Computed values

Task: estimate the hybrid DFT (HSE06) result for BaSrTiS4 (space group I4mm).
Answer: calculated electronic band gap 0.6 eV

Task: estimate the OFR2 result for Zr2Ta2MoC5 (space group Cm).
Answer: mean density of states in a window of roughly ±0.4 eV centred on EF 0.310 states/eV per atom

Q: What does DFT-PBEsol give for a (010)-oriented surface of intermetallic Sc₃Zn₄Al₂ (space group C2/m, no. 12) (8.6 Å film)?
A: The mean density of states in a window of roughly ±0.2 eV centred on EF is 0.930 states/eV per atom.

Task: estimate the DFT-PBEsol result for zirconium titanium carbide (ZrTiC) (space group C2/m, no. 12).
Answer: atomic volume 15 A^3/atom

Q: What does DFT-PBEsol give for YLuHf₄C₃N₃ (space group P2/m, no. 10)?
A: The E_f is -1.4 eV/atom.

Task: estimate the optB88-vdW result for Hf₅C₄N (space group I4/m, no. 87).
Answer: mean density of states in a window of roughly ±0.2 eV centred on EF 0.146 states/eV per atom

Task: estimate the DFT (r2SCAN) result for Ag substituting for Na in KNa2BO3 (space group Pmmn) (1 in 8).
Answer: substitutional energy 2.9 eV

Q: What does r2SCAN+rVV10 give for a Sb dopant on a Po site (Sb_Po) (site 1 of 3) in Tl₂Po (space group P3, no. 143) (11.1% Sb)?
A: The unit-cell parameter a is 8.308 Å, the unit-cell parameter c is 5.247 Å, the mean dopant-site bond length (CN = 9) is 3.360 Å and the relative variation of the volume per atom is -1.174 %.